Computed values

crystal; space group; system; method; remark; result; experimental value
ordered Mg0.5Cd0.5; No. 227; -; PET-OMat-S (machine-learned potential); -; lowest q = 0 optical phonon frequency ν_opt (minus sign if imaginary) 85.02 cm^-1; -
Ge2BiGaS5; No. 156; -; rev-vdW-DF2; -; formation enthalpy -0.44 eV atom⁻¹; -
Cd4Hg2SSe5; No. 156; +0.8% biaxial strain parallel to (11-20); DFT (PBE); -; V/N 29.6 Å³/atom; -
BaSnF4; R-3m; -; SevenNet-l3i5 (machine-learned potential); -; V/N 18.7 Å³/atom; -
MnSe2O6; No. 14; -; r2SCAN meta-GGA; doubtful: it includes the strain energy of another functional's geometry; formation enthalpy -1.21 eV atom⁻¹; -
NaLaHfZrO6; No. 216; -; LAK; doubtful: it includes the strain energy of another functional's geometry; formation enthalpy -3.49 eV atom⁻¹; -
Mn6SnBi; No. 187; -3% biaxial strain parallel to (11-20); PET-OMat-S (machine-learned potential); -; V/N 13.4 Å³/atom; -
Ag2NiSn; No. 225; pressurized to 12 GPa; DFT-LDA; -; V/N 14.8 Å³/atom; -
B3NAsSb; No. 156; -; PET-MAD-S 1.6 (machine-learned potential); -; formation enthalpy 0.38 eV atom⁻¹; -
CdSiN2; No. 156; -; optB88-vdW; without LO-TO splitting; highest phonon wavenumber at q = 0 (without LO–TO splitting) 1041 cm^-1; -
Mo2F5; C2/c; on the lattice of Cr2F5; DFT-LDA; doubtful; "density of states N(E) averaged over approximately EF ± 0.4 eV 0.823 states/eV per atom; maximum local spin moment 1.645 Bohr magnetons"; -
Ga3AlAs2Sb2; R3m; -; MACE-MPA-0 (machine-learned potential); -; lowest q = 0 optical phonon frequency ν_opt (minus sign if imaginary) 40.75 cm^-1; -
scandium orthotantalate; No. 4; -; MACE-MPA-0 (machine-learned potential); -; "Hill-averaged shear modulus GH 93.44 GPa; Hill-averaged Young's modulus 243.1 GPa; νH 0.301; longitudinal acoustic velocity (polycrystalline average) 6.766 km s⁻¹; transverse acoustic velocity vT in polycrystalline form 3.611 km s⁻¹; elastic Debye temperature θD 536.8 K"; -
Mn3S4; No. 227; -; PET-OMat-S (machine-learned potential); not the ground state; V/N 18.6 Å³/atom; -
Fe2Co; Fmmm; +1.5% biaxial strain in the (010) plane; DFT (PBEsol); -; "average electron speed at the Fermi level 3.615 10⁵ m/s; spin polarization around the Fermi energy -33.60 %; maximum local spin moment 2.449 Bohr magnetons; elastic strain energy 5.979 meV per atom; direction-averaged in-plane stress σip (positive for tension) 5.878 GPa"; -
Er9V4B; Cmcm; -; DFT (PBE); -; formation enthalpy 0.15 eV atom⁻¹; -
rutile tin(IV) oxide; No. 136; -; PET-OMat-S (machine-learned potential); without LO-TO splitting; highest phonon wavenumber at q = 0 (without LO–TO splitting) 704 cm^-1; highest zone-centre phonon = 776 cm⁻¹ (rutile, B2g Raman)
molybdenum monoarsenide; No. 109; -; SCAN; -; "density of states N(E) averaged over approximately EF ± 0.2 eV 0.629 states/eV per atom; average electron speed at the Fermi level 3.811 10⁵ m/s"; -
ordered In0.5Sc0.5N; No. 156; -; BLYP; -; "Hill-averaged shear modulus GH 50.45 GPa; Hill-averaged Young's modulus 132.6 GPa; c11 199.4 GPa; c12 93.25 GPa; c13 79.25 GPa"; -
CsPbClI2; No. 47; -; PET-OMAD-S (machine-learned potential); -; "Hill-averaged shear modulus GH 4.37 GPa; Hill-averaged Young's modulus 12.06 GPa; νH 0.379; longitudinal acoustic velocity (polycrystalline average) 2.126 km s⁻¹; transverse acoustic velocity vT in polycrystalline form 0.938 km s⁻¹; elastic Debye temperature θD 90.66 K"; -
ordered Hf0.5Ti0.5SiO4; No. 47; -4.5% biaxial strain parallel to (010); PET-OMAD-S+D3(BJ) (machine-learned potential); -; V/N 8.9 Å³/atom; -
EuPt4Ga4; No. 194; -; PBE+U; -; maximum local spin moment 6.700 Bohr magnetons; -
L12 Pt3Ga; -; -; CHGNet 0.3.0 (machine-learned potential); without LO-TO splitting; highest phonon wavenumber at q = 0 (without LO–TO splitting) 132 cm^-1; -
manganese monotelluride; No. 63; [010] axis strained uniaxially by -1.2%; DFT (PBEsol); -; "density of states N(E) averaged over approximately EF ± 0.4 eV 0.715 states/eV per atom; maximum local spin moment 3.415 Bohr magnetons; elastic strain energy 0.765 meV per atom; uniaxial stress (+ tensile, − compressive) -0.795 GPa"; unstrained MnTe (NiAs type, P63/mmc): ordered moment = 5 μB (for Mn)
KAlSiO4; No. 159; -3% equibiaxial strain in (0001), other strain components zero; DFT (PBEsol); -; "mean electronic dielectric constant ε∞ 2.538; n_avg (long-wavelength limit, mean over directions) 1.593; extraordinary minus ordinary refractive index 0.003"; "unstrained KAlSiO4 (kaliophilite): size of the birefringence = 0.005 (single crystal, at 589 nm); unstrained KAlSiO4 (kalsilite, P63): refractive index = 1.54 (at 589 nm, anisotropic crystal)"
Pb3HfZr2O9; No. 65; -; HSE06@PBE; -; calculated band gap 3.51 eV; -
Cd2ZnO3; No. 187; -; r2SCAN meta-GGA; -; V/N 14.3 Å³/atom; -
Fe2Pt2PdNi3; Pmm2; -3% uniaxial strain along [001]; DFT (PBEsol); -; V/N 12.4 Å³/atom; -
WReO6; No. 123; pressurized to 6 GPa; DFT (PBE); -; "unit cell dimension a 3.783 angstrom; lattice parameter c 7.570 angstrom; mass per unit volume 7.143 g/cc; avg. NN distance rNN 1.885 angstrom; shortest Re–X distance (X in the first shell) 1.873 angstrom; largest Re–ligand distance in the first coordination shell 1.892 angstrom"; -
ordered Ba0.5Ca0.5NbO3; No. 123; -; SevenNet-l3i5 (machine-learned potential); -; "c44 36.36 GPa; νH 0.335; longitudinal acoustic velocity (polycrystalline average) 6.742 km s⁻¹; transverse acoustic velocity vT in polycrystalline form 3.356 km s⁻¹; elastic Debye temperature θD 467.3 K"; -
ordered Ba0.5Sr0.5PtO3; No. 187; -; optB88-vdW; -; calculated band gap 1.65 eV; -
ScIn3O6; No. 8; -; mBJ; -; electron effective mass m* 0.36 m_e; -